| Formula | Space group | Case | Functional | Remark | Result |
|---|---|---|---|---|---|
| monoclinic zirconium oxide | - | Ta–O defect pair (Ta_Zr–O_i), charge 0, spin 1/2, about C1 symmetry, nucleus: O with 2 O at 2.03 to 2.30 Å and 3 Zr at 2.11 to 2.38 Å, part of the defect and with the most spin | r²SCAN on HSE06 geometries | this charge is never the stable one | ¹⁷O quadrupolar coupling constant C_Q -7.78 MHz; Voronoi spin population of the atom 0.563 electrons |
| hafnon (hafnium orthosilicate) | - | Ge dopant on a Hf site (Ge_Hf), charge +1, spin 1/2, about C1 symmetry, nucleus: O with 1 Si at 1.67 Å and 1 Hf at 2.16 Å, with the most spin | r²SCAN on HSE06 geometries | - | ¹⁷O quadrupolar coupling constant C_Q -9.97 MHz; Voronoi spin population of the atom 0.614 electrons |
| alpha-aluminium oxide | - | Si–Zn defect pair (Si_Al–Zn_Al), charge -1, spin 1/2, about C1 symmetry, nucleus: O with 1 Si at 1.74 Å and 3 Al at 1.88 to 2.09 Å, 1.74 Å from the atom with the most spin | r²SCAN on HSE06 geometries | this charge is never the stable one; the sign means little, as η is near 1 | ¹⁷O quadrupolar coupling constant C_Q -2.84 MHz |
| monoclinic hafnium dioxide | P21/c | Sn–Sn defect pair (Sn_Hf–Sn_Hf), charge +1, spin 1/2, about C1 symmetry, nucleus: O with 2 Sn at 2.05 to 2.10 Å and 1 Hf at 2.10 Å, 2.7 Å from the atom with the most spin | DD-PBE0 on HSE06 geometries | the sign means little, as η is near 1 | ¹⁷O quadrupolar coupling constant C_Q 3.44 MHz |